First-principles data

| Compound | Symmetry | System | Method | Remark | Result |
|---|---|---|---|---|---|
| α-cristobalite SiO2(101) with 4.9 single silanols per nm² | - | surface O atom (bonded to H and Si, and to Hf of the adsorbate; level with the adsorbate-free surface's top heavy atom) beside the adsorbed product of the step Hf-O-H* + InMe3 → Hf-O-InMe2* + CH4 (earlier: HfCl4 binds at O-H and loses Cl as HCl, then H2O replaces the grafted group's Cl with OH, releasing HCl (three times)), coverage 0.61 per nm² | HSE06 ΔSCF on r²SCAN+rVV10 geometries | its lab check passed, but had no case like this; the product may have lower forms | BE(O 1s) relative to E_vac of the surface prior to adsorption (single-line experimental calibration) 539.49 eV; ΔBE(O 1s) vs. the substrate peak 1.54 eV |
| ZnInGaO4 | R3m | B on Zn's site, ordered model, charge +1 | GGA-PBEsol | its small supercell probably lowers the symmetry | 5th shortest B–O interatomic distance 2.83 Å; spring constant along the line from boron to the 5th closest oxygen atom -0.6 eV/Å² |